Calculated properties

LDA gives ThOPo in P4/nmm a conduction-band effective mass of 0.40 mₑ.
PET-MAD-S 1.6 (machine-learned potential) gives ordered Zr0.125Ti0.875Se in Cm an atomic volume of 18 A^3/atom.
r²SCAN predicts that the (001) surface of W6Ag in C2/m (thickness t = 10.5 Å) has an E_vac − EF of 4.1 eV.
PET-OMat-S (machine-learned potential) gives Be2Zn3SSe4 in Imm2 a modulus of rigidity (Hill average) of 36.72 GPa, a Hill-averaged Young's modulus of 92.65 GPa, a highest Γ-point phonon frequency of the simulation cell of 517.0 1/cm, a Poisson's ratio (Voigt–Reuss–Hill average) of 0.262, a longitudinal sound velocity vl (polycrystalline) of 4.974 km/s and a vt (polycrystal) of 2.826 km/s.
HSEsol predicts that the (010) surface of InAl3AsSb3 in Cm (4.3 Å film) has a theoretical min. direct gap of 2.227 eV.
r²SCAN gives LaRh4Sn6 in I-42m an a-axis lattice constant of 7.016 Å, a c of 9.646 Å, a density of 8.833 g/cm^3, a mean nearest-neighbor separation of 2.664 Å and a smallest interatomic separation of 2.582 Å.
SOGGA predicts that Y2Pt2Bi in P4/mbm (remark: doubtful) has an average DOS within approximately ±0.4 eV of the Fermi level of 0.412 states/eV per atom.
SCAN+rVV10 predicts that the (001) surface of body-centered cubic Ta (thickness t = 11.5 Å) has an E_vac − EF of 3.9 eV. In the lab, it shows a work function of 4.15 eV (single crystal, (001) face).